DFT results

α-cristobalite SiO<sub>2</sub>(101) with a single-silanol surface concentration of 4.9 × 10¹⁴ cm⁻², reaction O-SnMe3* + H2O → O-SnMe2(OH)* + CH4 (co-reactant's ligand exchange; following O-H* + SnMe4 → O-SnMe3* + CH4; the grafted Sn is bonded to one O of the surface), 1.63 nm² cell / rev-vdW-DF2//r2SCAN+rVV10 (remark: not checked against measurements) / reactant adsorption energy (negative if bound): -0.71 eV / E(separated products) − E(separated reactants): -0.84 eV / net energy change for adsorption plus surface reaction, starting from separated reactants and excluding product desorption: -0.93 eV / E<sub>des</sub> of the gas-phase product: 0.09 eV